Calculated properties

| Formula | Space group | System | Method | Remark | Result |
|---|---|---|---|---|---|
| Y2LiSn | #123 | - | HSE | - | volume per atom 26 Å³/atom |
| W3TaN4 | #6 | - | HSE | doubtful: it includes the strain energy of another functional's geometry | formation energy -0.1 eV per atom |
| Sn5Pb4Si3 | #156 | - | GGA-PBEsol | - | lowest Γ-point phonon frequency excluding acoustic modes (imaginary reported as negative) 15.89 cm^-1 |
| CsKLi2O2 | #8 | - | GGA-PBEsol | - | formation energy -1.4 eV per atom |
| BaPd2Al | #194 | - | SevenNet-l3i5 (machine-learned potential) | - | bulk elastic modulus 58 GPa |
| Hf2MoTiN2 | #38 | - | GGA-PBEsol | - | density of states N(E) averaged over approximately EF ± 0.2 eV 0.539 states/eV per atom; orientationally averaged unscreened plasma frequency 3.550 eV; ⟨ρλ⟩ (orientational average) 14.78 10⁻¹⁶ Ω m² |
| MgZnO2 | R3m | -1% biaxial strain in the (0001) plane | GGA-PBEsol | - | volume per atom 12 Å³/atom |
| In4AlSb3P2 | Cm | -0.5% biaxial strain in the (001) plane | PET-OMAD-S (machine-learned potential) | - | ΔE vs. the undeformed cell 0.333 meV atom⁻¹; average in-plane stress (σxx + σyy)/2 (tensile > 0) -0.360 GPa |
| Zr2Pt2Se7Te | #156 | - | r2SCAN+D3(BJ) | - | density of states N(E) averaged over approximately EF ± 0.4 eV 0.180 states/eV per atom |
| Li2YBiTe4 | #10 | - | LDA | - | computed bandgap energy 1.2 eV |
| SrRuNiO6 | P312 | - | GGA-PBEsol | - | formation energy -1.4 eV per atom |
| LiYS2 | #122 | - | HISS | - | computed bandgap energy 4.3 eV |
| K2TlCl3 | #71 | - | HSE | - | formation energy -1.7 eV per atom |
| Zr2Nb2Pd | #139 | - | GGA-PBEsol | - | single-crystal elastic constant C33 214.2 GPa; single-crystal elastic constant C44 42.94 GPa; orientationally averaged unscreened plasma frequency 4.712 eV; ħω_p,ab 5.049 eV; intraband plasma frequency ωp (E ∥ c) 3.952 eV; ⟨ρλ⟩ (orientational average) 9.823 10⁻¹⁶ Ω m² |
| In4PAsSb2 | #8 | - | MACE-MPA-0 (machine-learned potential) | - | formation energy -0.1 eV per atom |
| TaAl5 | #38 | - | SCAN | - | density of states N(E) averaged over approximately EF ± 0.2 eV 0.342 states/eV per atom |
| YbLuCo4 | #119 | - | GGA-PBEsol | - | highest spin magnetic moment among all atomic sites 1.260 Bohr magnetons |
| Sc6Al2CO | #225 | - | HSE | without LO-TO splitting | maximum zone-center phonon frequency (no LO-TO splitting) 572 cm^-1 |
| LiHfRhSi | F-43m | - | GGA-PBEsol | - | lowest Γ-point phonon frequency excluding acoustic modes (imaginary reported as negative) 196.7 cm^-1; average ε∞ 16.47; directionally averaged lattice thermal conductivity κL at 300 K 17.30 W/m·K; isotropic average of the lattice thermal conductivity tensor at 300 K in the absence of isotopic disorder 17.50 W/m·K; mean long-wavelength refractive index 4.058; signed birefringence (nε − nω) 0.000 |
| ScAl3N4 | P3m1 | +0.5% biaxial strain in the (0001) plane | r2SCAN+rVV10 | - | ΔE vs. the undeformed cell 0.614 meV atom⁻¹; average in-plane stress (σxx + σyy)/2 (tensile > 0) 1.790 GPa |
| Li4RaSb2 | R-3m | -1% biaxial strain in the (0001) plane | HSE | - | lowest Γ-point phonon frequency excluding acoustic modes (imaginary reported as negative) 60.47 cm^-1 |
| Sr2MgO2ClBr | #107 | - | MS1 | - | volume per atom 20 Å³/atom |
| MoTeSe | #8 | - | rVV10 | - | formation energy -0.4 eV per atom |
| Zn3PI3 | #6 | - | r²SCAN | - | volume per atom 30 Å³/atom |